Simulation summary

fluorinated α-Al2O3 (0001) surface bearing 15.3 bridging F atoms/nm², recoil ejection of AlF3 from the surface, kick along the outward normal to the group AlF3 as a whole with ligands that it shared with its neighbours, which has 3 Al-O and 3 F-Al bonds to the surface and whose Al lies 0.84 Å below the highest atom, 1.37 nm² cell at 0 K | r2SCAN molecular dynamics (remark: not checked against measurements; may be off, as the trajectory didn't conserve energy well) | outward kinetic energy left to the AlF3 once it has escaped (estimated after a recoil of 6.572 eV): 0.01 eV